According to DFT-PBEsol, Ru5Ir (space group Amm2) has an E_form of -0.04 eV/atom.
According to r2SCAN+rVV10, Hf₂VIn (space group P4/mmm, tetragonal) (+0.5% biaxial strain in the (001) plane) has a computed electronic band gap of 0.00 eV.